First-principles data

According to HSE06, GaB₂As₃ (space group P6₃mc, #186) (biaxial ε∥ = +0.5%, (0001) plane) has a calculated energy gap of 0.65 eV.